1. HfTi2SiC4 (space group P3m1): DFT (LDA) lowest Γ-point phonon frequency excluding acoustic modes (imaginary reported as negative) 74.64 cm⁻¹
2. PtCu$_{2}$Al intermetallic (space group P4/mmm): MACE-MPA-0 (machine-learned potential) lowest Γ-point phonon frequency excluding acoustic modes (imaginary reported as negative) 111.3 cm⁻¹